First-principles data

Compound & Space group & Method & Result \\
\hline
AgPt5 & P4/mmm & r2SCAN+SOC & formation energy per atom 0.01 eV atom⁻¹ \\
ZrTiAl2 & P4/mmm & PBEsol+DMFT & largest screened d-shell local moment in the paramagnetic phase 0.313 μ_B; maximum equal-time d-shell moment 1.651 μ_B; m*/m_band 1.208 \\